Calculated properties

crystal, symmetry, system, functional, remark, result, observed
TaSi, Pnma, -1% uniaxial strain along [001], HSE06, without LO-TO splitting, highest zone-center phonon 448 cm⁻¹, -
molybdenum mononitride, P63/mmc, +1.2% biaxial strain in the (11-20) plane, r2SCAN, -, lattice constant a 2.866 Å; lattice constant c 11.53 Å; density 8.994 g/cm³; mean distance to the nearest neighbour 2.164 Å; shortest distance from Mo to its first shell of neighbours 2.142 Å; longest distance from Mo to its first shell of neighbours 2.235 Å, unstrained MoN (hexagonal): density = 9.18 g/cm³ (theoretical density)
Na5CuSbAs, R3m, -, r2SCAN, -, lowest optical phonon at the zone centre (negative if imaginary) 46.13 cm⁻¹, -
AlBiO3, C2/m, "+2% biaxial strain in the (001) plane, other dimensions held", HSE06, without LO-TO splitting, highest zone-center phonon 646 cm⁻¹, -